rutile titanium dioxide, point defect $\mathrm{Fe_{Ti}}$, charge 0, spin 2, about D2h symmetry; DFT-HSE06; net spin on all the Fe atoms 3.60 electrons; net spin on all the O atoms 0.31 electrons; net spin on all the Ti atoms 0.09 electrons
gallium nitride, $\mathrm{Fe_{Ga}}$-$\mathrm{V_{Ga}}$ associate, charge state -2, total spin 3, approximate point group C1; PBEsol on HSE06 geometries (remark: not a gapped ground state in this method); net spin on all the Fe atoms 3.77 electrons; net spin on all the Ga atoms 0.19 electrons; net spin on all the N atoms 2.04 electrons
silicon, $\mathrm{Ga_{Si}}$-$\mathrm{Fe_{i}}$ associate, +1 charge state, spin-2, near-Cs symmetry; r2SCAN on HSE06 geometries; net spin on all the Fe atoms 2.82 electrons; net spin on all the Ga atoms 0.09 electrons; net spin on all the Si atoms 1.09 electrons